Simulation summary

NaLi2MoF6 (#148), [0001] axis strained uniaxially by -3%; LC-ωPBE (remark: without LO-TO splitting); maximum zone-center phonon frequency (no LO-TO splitting): 539 cm-1
NaFeS3 (#148); DFT (PBEsol) (remark: without LO-TO splitting); maximum zone-center phonon frequency (no LO-TO splitting): 437 cm-1
HfZrRh2As2 (P-4m2); BEEF-vdW (remark: without LO-TO splitting); maximum zone-center phonon frequency (no LO-TO splitting): 222 cm-1
AgCuInGaTe4 (#82); DFT (PBEsol) (remark: without LO-TO splitting); maximum zone-center phonon frequency (no LO-TO splitting): 199 cm-1
Ca2HgNAs (P4/mmm), on the lattice of Ca2HgNSb; hybrid DFT (HSE06) (remark: without LO-TO splitting); maximum zone-center phonon frequency (no LO-TO splitting): 438 cm-1
layered LiMoO2 (R-3m), at 6 GPa; hybrid DFT (HSE06) (remark: without LO-TO splitting); maximum zone-center phonon frequency (no LO-TO splitting): 700 cm-1
rock salt titanium(IV) carbide, [001] axis strained uniaxially by +1.5%; DFT (r2SCAN) (remark: without LO-TO splitting); maximum zone-center phonon frequency (no LO-TO splitting): 514 cm-1
Na2YBiSe4 (#10), using the Na2AcBiSe4 cell parameters; hybrid DFT (HSE06) (remark: without LO-TO splitting); maximum zone-center phonon frequency (no LO-TO splitting): 185 cm-1
NaClF2 (#12); DFT (PBEsol) (remark: without LO-TO splitting); maximum zone-center phonon frequency (no LO-TO splitting): 472 cm-1
Cd3SnSe2Te2 (#42); hybrid DFT (HSE06) (remark: without LO-TO splitting); maximum zone-center phonon frequency (no LO-TO splitting): 140 cm-1
TaCo2B2 (I4/mmm), -0.75% biaxial strain in the (110) plane; DFT (PBEsol) (remark: without LO-TO splitting); maximum zone-center phonon frequency (no LO-TO splitting): 696 cm-1
TiHf2B6 (P6/mmm); DFT (r2SCAN) (remark: without LO-TO splitting); maximum zone-center phonon frequency (no LO-TO splitting): 877 cm-1